Calculated properties

formula, symmetry, system, method, remark, surface energy [J m-2]
Hg6 Pr1, No. 123, (001) slab, r2SCAN, -, 0.46
Al4 Fe1 Mn3, No. 123, (103) slab, r2SCAN, -, 1.71
Fe6 Ge1 Tc1, No. 65, (010) slab, r2SCAN, -, 2.21
C6 F6 N4 O2, No. 14, (010) slab, r2SCAN+rVV10, -, 0.14
Fe5Pt, Cmmm, (100) surface, r2SCAN, -, 2.36
As1 Pa1, No. 225, (100) slab, r2SCAN, -, 1.11
Sc3 Se1, No. 63, (130) slab, r2SCAN, -, 1.08
Ga6 Ir7 Y4, No. 229, (110) slab, r2SCAN, -, 1.71
Hf2 N1 Zn1, No. 63, (150) slab, r2SCAN+rVV10, -, 2.01
Cs2LiGa3F12, R-3m, (0001) surface, r2SCAN, may be polar, 0.57
CsGaS2-mC16, -, (110) slab, r2SCAN, -, 0.13
K1 Li2 P1, No. 191, (10-13) slab, r2SCAN, perhaps lowered by a distortion, 0.33
Ca1 Ge1 Mg1 O4, No. 62, (121) slab, r2SCAN, perhaps lowered by a distortion, 1.22
Cd1 I6 In4, No. 128, (314) slab, r2SCAN, perhaps lowered by a distortion, 0.11
Sc1 Se2 Tl1, No. 166, (0001) slab, r2SCAN+rVV10, may be polar, 0.82
In2S3, I41md, (110) surface, r2SCAN+rVV10, perhaps lowered by a distortion, 0.55
Ba1 Ga6 Pd4, No. 187, (0001) slab, r2SCAN, -, 0.94
In2 Se4 Sr1, No. 70, (010) slab, r2SCAN, -, 0.40
Na2Y2O(BO3)2, P21/c, (111) surface, r2SCAN, -, 1.02
Cu1 In2 Se4, No. 227, (310) slab, r2SCAN+rVV10, -, 0.43
Ba3 Ge1 O4, No. 31, (010) slab, r2SCAN, -, 0.45
Mg6Pt, Cmcm, (100) surface, r2SCAN, -, 0.87
LaAl2Si2, P-3m1, (0001) surface, r2SCAN, -, 0.90
Ta5Ge3B, P63/mcm, (11-20) surface, r2SCAN, -, 2.04
Mg3 O7 Zr2, No. 63, (001) slab, r2SCAN, may be polar, 3.09
Ca3 Mg2 Ni13, No. 166, (10-14) slab, r2SCAN+rVV10, -, 1.81
As1 S2 Y4, No. 63, (023) slab, r2SCAN, -, 0.86
Mo1 W1 Zr1, No. 74, (013) slab, r2SCAN, -, 2.93
Mo1 Ta3, No. 71, (112) slab, r2SCAN, -, 2.72
O8 Si3 Sn1, No. 71, (011) slab, r2SCAN, -, 0.92
GeSb3Se6, R3, (10-17) surface, r2SCAN+rVV10, -, 0.27
Cu1 Sb3 Sn2, No. 160, (01-15) slab, r2SCAN+rVV10, -, 0.50